triclinic C$_{16}$H$_{12}$BrNO$_2$ (P-1, No. 2) by r2SCAN with spin–orbit coupling -> spin splitting of the valence band 0.00 meV, valence-band linear Rashba/Dresselhaus spin-splitting coefficient 0.00 eV Å, conduction-band spin splitting 0.00 meV, spin-splitting parameter α of the conduction band 0.00 eV Å
orthorhombic MgCs$_2$H$_4$ (Pnma, No. 62) by DFT-r2SCAN -> energy spacing of the two uppermost valence bands 0.00 eV
monoclinic In$_2$Ag$_2$GeSe$_6$ (Cc, No. 9) by r2SCAN+rVV10 -> ΔH$_f$ -0.5 eV/atom
alpha-MoNiO$_4$ by r2SCAN+U -> effective mass of electrons 6.10 m0
cubic InZrAg$_2$ (Fm-3m, No. 225) by DFT-r2SCAN -> nearest-neighbour bond length d(Ag–In) 2.93 Å, nearest-neighbour bond length d(Ag–Zr) 2.93 Å
RbPuO3Cl (P21/m) by r2SCAN+U -> average volume per atom 21 Å³ per atom
orthorhombic ZnPt$_2$Y$_2$ (Immm, No. 71) by DFT-r2SCAN -> nearest-neighbour bond length d(Pt–Zn) 2.63 Å, nearest-neighbour bond length d(Y–Pt) 2.91 Å
Ba3LaInO6 (R-3c) by DFT-r2SCAN -> bulk modulus divided by modulus of rigidity 2.11, longitudinal elastic wave velocity (v$_l$) 4.77 km s⁻¹, sound velocity v$_T$ (shear mode) 2.57 km s⁻¹, Debye sound velocity v$_D$ 2.87 km s⁻¹, Debye characteristic temperature 328 K, κ$_L$,min 0.81 W/m-K
tetragonal CuLaSbO (P4/nmm, No. 129) by DFT-r2SCAN -> theoretical E$_g$ 0.0 eV
rhombohedral BiAlAu$_2$ (R-3m, No. 166) by DFT-r2SCAN -> interband contribution to ε$_2$ at 0.5 eV 29, interband contribution to ε$_2$ at 0.75 eV 45, interband contribution to ε$_2$ at 1 eV 51, interband contribution to ε$_2$ at 1.25 eV 41, interband contribution to ε$_2$ at 1.5 eV 31, interband contribution to ε$_2$ at 2 eV 23
tetragonal InZnPt$_2$Sr (I-4m2, No. 119) by DFT-r2SCAN -> intraband plasma frequency 5.59 eV, Fermi velocity v$_F$ (rms) 8.17 ×10⁵ m/s, ρ$_0$ × λ 13.5 ×10⁻¹⁶ Ω m², minimum plasma frequency 5.50 eV, max. plasma freq. 5.78 eV, ρ × λ (best axis) 13.3 ×10⁻¹⁶ Ω m²
WNiRh6 (C2/m) by r2SCAN with spin–orbit coupling -> magnetic anisotropy energy density 0.20 MJ/m³, magnetocrystalline energy 0.14 meV per magnetic atom, total spin magnetisation (μ₀M_spin) 0.07 T